| formula | symmetry | case | functional | remark | result |
|---|---|---|---|---|---|
| 2H-tungsten(IV) sulfide | P6_3/mmc, no. 194 | defect pair of a Nb-on-W substitution and a S-site vacancy (Nb_W–V_S), 2H stacking, cell parameters taken from experiment, defect charge -1 | r²SCAN | - | mean Bader charge per atom for 2 S atoms lying 3.9 Å from the defect center -0.71 e; mean Bader charge per atom for 2 W atoms lying 4.1 Å from the defect center 1.33 e |
| 4H-SiC (11-20), clean | - | S atom (in SH; bonded to H, and to Si of the surface) of reacted H2S (split into SH (on Si) and H (on C)), surface coverage 0.93 nm⁻² | r2SCAN on r2SCAN+rVV10 geometries | other products may be lower | ground-state q_Bader(S) -0.74 e; final-state Bader charge of S, including the core-hole charge -0.44 e; increase in the adsorbate's Bader electron population with the core hole (an overestimate of the charge transfer) 0.33 |